Calculations on the reaction NH3(g) + CH3* → NH2* + CH4(g) (exchange with a surface group; the molecule's H atom bonds to the surface group's C atom, and the rest of the molecule stays on the surface) at a surface Ga atom on otherwise clean GaN(10$\bar{1}$0) under −1.5% in-plane strain (neighbouring N site occupied by H, cell area 1.28 nm²) with r2SCAN+rVV10 (remark: the saddle covers only a later part of the step) yield a H-C distance at the transition state (a bond that the reaction forms) of 1.32 Å, a N-H distance at the transition state (a bond that the reaction breaks) of 1.45 Å, a Ga-C distance at the transition state (a bond that the reaction breaks) of 3.83 Å and a lower bound on the transition state's imaginary frequency of 1107 cm-1.